First-principles data

SiHF₃* → SiF₃* + H* on the Si-terminated NiSi₂(111) surface; harmonic transition-state theory on r²SCAN+rVV10//rev-vdW-DF2 (remark: the same calculation in rev-vdW-DF2 missed its lab check on barriers); lg(k_fwd/s⁻¹) at 200 °C: 5.2; lg(k_fwd/s⁻¹) at 300 °C: 6.4; lg(k_fwd/s⁻¹) at 400 °C: 7.2; common logarithm of the rate constant of the back reaction in s⁻¹ per site, at 300 °C and unit coverages: 0.2; log10 of the reactive sticking coefficient at 300 °C: -7.1
interstitial H in amorphous InGaZnO4 (cooled at 3 K/ps), 168-atom sample no. 8, Fermi level at the conduction band minimum, against ½H2; HSE06 (remark: a learned potential made the glass; not checked against measurements); E_form (q = +1, most stable site): -0.97 eV; most-stable-site formation energy (charge -1, only hydridic H counted at -1): 0.63 eV
amorphous Ga-Zn-O with Ga:Zn = 1:2, Ga atom (bonded to 4 O; 3.65 Å from the defect) at an O vacancy holding one H (charge -1; as H on metal; the missing O was bonded to 2 Ga and 2 Zn; nearest metals Ga at 1.8 Å, Zn at 2.6 Å, Zn at 2.8 Å, Zn at 3.3 Å and Zn at 3.4 Å); HSE06 on r²SCAN geometries (remark: such values missed their lab check; a learned potential made the glass; metals trap two of the electrons, and in HSE06 such forms are almost never as stable as charge +1; includes a lasting rearrangement of the glass); ⁷¹Ga quadrupole coupling constant (C_Q): 20.6 MHz
Be₂Zr (space group P6/mmm); r2SCAN (remark: not checked against measurements; the lattice has imaginary phonons at 295 K in one or more functionals); spin-summed Fermi surface area: 31.4 Å⁻²; mean Fermi velocity vF: 4.87 ×10⁵ m/s; electronic density of states at the Fermi energy, N(EF): 0.558 states/(eV atom)
CHCCCHCHC(a) → CCHCHC(a) + CHC(a) on oxygen-precovered iridium (211) at 5.5 O nm⁻², 1.09 nm² surface supercell; optB88-vdW//rev-vdW-DF2 (remark: the same calculation in rev-vdW-DF2 missed its lab check on clean surfaces' barriers; the barrier may be far too high, as the top wasn't joined to the reactant; no saddle, as the path falls straight to the products); energy barrier of the proposed pathway from the adsorbed reactant: 1.36 eV; maximum energy along the proposed path relative to the separately adsorbed products: 1.84 eV
a-Al₂O₃ (7.2 OH/nm²), reaction [C2H3O2]* + Ru(EtCp)2 → EtCp* + [C2H3O2]Ru(EtCp)* (Ru(EtCp)2 = bis(ethylcyclopentadienyl)ruthenium) at a full inhibitor layer of acetic acid (bound by AcOH + OH* → C2H3O2* + H2O; 5.4 per nm²), 1.11 nm² surface unit cell; rev-vdW-DF2//r²SCAN+rVV10 (remark: not checked against measurements; from a constrained structure, not a true saddle; one patch of a glass that a learned potential made; the reference layer relaxed to a lower form; the slab has a lower form); energy of the transition state with respect to the separated reactants: 4.48 eV
a-SiO₂ (4.1 OH/nm²), reaction O-H* + Ru(acac)2(CO)2 → O-Ru(acac)(CO)2* + Hacac (Ru(acac)2(CO)2 = bis(acetylacetonato)dicarbonylruthenium) at a full inhibitor layer of acetic acid (bound by AcOH + OH* → C2H3O2* + H2O; 3.4 per nm²), less one molecule per cell,, surface cell area 1.45 nm², p = 10 Pa; transition-state theory on rev-vdW-DF2//r²SCAN+rVV10 (remark: not checked against measurements; one patch of a glass that a learned potential made; the slab has a lower form; with estimated vibrations); log10(net TOF / s⁻¹) at 150 °C, without competing reactions: -10.7; log10(net TOF / s⁻¹) at 250 °C, without competing reactions: -9.4; log10(net TOF / s⁻¹) at 350 °C, without competing reactions: -8.4
gaseous AlMe2Et, name: ethyldimethylaluminium; ωB97M-V//ωB97X-D3(BJ); vertical ionization energy: 9.26 eV; adiabatic IP: 8.34 eV